First-principles data

DFT-HSE06 gives CaFeOTe [P21/m] (remark: doubtful: differences from other cells or methods may come from unequal k-meshes, smearings or other settings) a maximum site-projected spin moment of 3.349 μ_B.
DFT-HSE06 predicts that rhombohedral CuSiO$_{3}$ [R-3] has a maximum site-projected spin moment of 0.681 μ_B.
SCAN gives cubic Ba$_{2}$IrPtO$_{6}$ [Fm-3m] (remark: not the ground state; doubtful: a missing or small moment may come from starting with too little spin, or none) a maximum site-projected spin moment of 0.000 μ_B.
r2SCAN+rVV10 predicts that CuGeF6 [P-1] has a maximum site-projected spin moment of 0.823 μ_B.